Computed values

| crystal | system | functional | remark | result |
|---|---|---|---|---|
| amorphous form of InGaZnO<sub>4</sub> | Zn atom (bonded to 5 O; 3.44 Å from the defect) at an O vacancy (charge 0; the missing O was bonded to 2 In and 1 Zn; nearest metals In at 1.8 Å, In at 1.8 Å, Zn at 2.9 Å, Zn at 3.4 Å and Ga at 3.6 Å) | r²SCAN | such values missed their lab check; a learned potential made the glass | zinc-67 quadrupolar coupling C_Q 34.3 MHz; asymmetry η<sub>Q</sub> of the quadrupole coupling tensor 0.73 |
| amorphous oxide of Ga and Zn in the atomic ratio 1:1 | Zn atom (neighbours O at 1.95, 1.96 and 2.15 Å; H at 1.64 Å; nearest metal Ga at 2.81 Å; 1.64 Å from the defect) at an O vacancy holding one H (charge -1; as H on metal; the missing O was bonded to 2 Ga and 2 Zn; nearest metals Ga at 1.5 Å, Ga at 1.6 Å, Zn at 1.9 Å, Zn at 2.4 Å and Zn at 2.9 Å) | HSE06 on r2SCAN geometries | such values missed their lab check; a learned potential made the glass; metals trap two of the electrons, and in HSE06 such forms are almost never as stable as charge +1 | zinc-67 quadrupolar coupling C_Q 22.4 MHz; asymmetry η<sub>Q</sub> of the quadrupole coupling tensor 0.12 |
| amorphous indium gallium zinc oxide with an atomic ratio of In:Ga:Zn = 5:1:6 | Zn atom (bonded to 4 O; 2.76 Å from the defect) at an O vacancy holding one H (charge +1; as H on metal; the missing O was bonded to 2 In and 2 Zn; nearest metals Zn at 2.0 Å, In at 2.3 Å, Zn at 2.4 Å, In at 2.5 Å and Zn at 2.9 Å) | LAK on r2SCAN geometries | such values missed their lab check; a learned potential made the glass | zinc-67 quadrupolar coupling C_Q 27.0 MHz |
| amorphous indium gallium zinc oxide with an atomic ratio of In:Ga:Zn = 1:1:4 | Zn atom (bonded to 4 O at 1.98 to 2.05 Å), defect-free, quenched sample 4 | r²SCAN | such values missed their lab check; a learned potential made the glass | zinc-67 quadrupolar coupling C_Q 19.2 MHz; asymmetry η<sub>Q</sub> of the quadrupole coupling tensor 0.53 |